Simulation summary

With DFT (PBEsol), we obtain for tantalum pentoxide [Pmmn] a ΔH$_{f}$ of -2.90 eV/atom. As measured, Ta2O5 (phase not stated) has a formation enthalpy of -2048 kJ/mol, or -3.032 eV/atom (298 K).
Calculations on an isolated sheet of 3R-tantalum disulfide (number of layers: 1) with PET-MAD-S 1.6 (machine-learned potential) (remark: doubtful: it includes the strain energy of another functional's geometry) yield a ΔH$_{f}$ of -1.20 eV/atom.
Calculations on KTlTiF6 [P3m1] with DFT (PBE) yield a ΔH$_{f}$ of -2.99 eV/atom.
With DFT (PBEsol), we obtain for ScCrFeCoO6 [R3] a ΔH$_{f}$ of -1.91 eV/atom.